| Crystal | Case | Theory | Remark | Result |
|---|---|---|---|---|
| amorphous InGaZnO4 of low density (4.75 g/cm³) | O atom (neighbours Zn at 1.90 Å (which has 4 O), Zn at 1.95 Å (4 O), In at 2.08 Å (5 O), Zn at 2.15 Å (3 O); 3.63 Å from the defect) at an O vacancy holding one H (charge +1; as H on metal; the missing O was bonded to 2 In and 1 Ga; nearest metals Ga at 1.9 Å, In at 2.4 Å, In at 2.9 Å, Zn at 3.3 Å and Zn at 4.0 Å) | LAK ΔSCF on r²SCAN geometries | not checked against measurements; a learned potential made the glass; without the cell's charged background, about 0.2 eV higher per unit of positive charge | oxygen 1s core-level binding energy minus its mean value in the film without defects -0.23 eV |
| α-cristobalite SiO2(101) with 4.9 single silanols per nm² | O atom (in Cl3H2Hf2O3; bonded to H and 2 Hf) of the adsorbed product of the step Hf-O-H* + HfCl4 → Hf-O-HfCl3* + HCl (earlier: HfCl4 binds at O-H and loses Cl as HCl, then H2O replaces the grafted group's Cl with OH, releasing HCl (three times)), coverage 0.61 per nm² | HSE06 ΔSCF on r²SCAN+rVV10 geometries | not checked against measurements; the product may have lower forms | oxygen 1s core-electron binding energy shift (ΔCEBE) from O bonded to 2 H in gaseous H$_{2}$O -1.34 eV |
| SiO2 on Si(001) under 1.5% biaxial tension | O atom (bonded to 2 Si at 1.63 to 1.65 Å with an angle of 132°; 3.1 Å from the defect's centre; 1.4 Å into the amorphous SiO2 from the interface) at a Si dangling bond (backed by three Si, a centre of the Pb family) (charge 0; spin moment 1 μB; 0.9 Å into the Si from the interface) in a stack | HSE06 ΔSCF | atoms' shifts narrowly missed their lab check; one small model of the interface; the mean of any spin-split line | O 1s binding energy shift with respect to the same atom without the defect -0.01 eV |
| a-HfO$_{2}$/a-SiO$_{2}$ capacitor with TiN(001) top and bottom electrodes and an extra 1.7 O atoms per nm² | O atom (bonded to 1 Si at 1.59 Å and 1 Ti at 1.85 Å with an angle of 157°; 2.0 Å into the amorphous SiO2 from the electrode's outer plane) in a stack | LAK ΔSCF on r²SCAN geometries | atoms' shifts narrowly missed their lab check; one small model of the interface; the shift's zero is unsure by a few tenths of an eV; includes this model's interface dipole | O 1s core-level shift with respect to the mean binding energy in a-HfO$_{2}$ 3–5.5 Å from the metal -0.77 eV |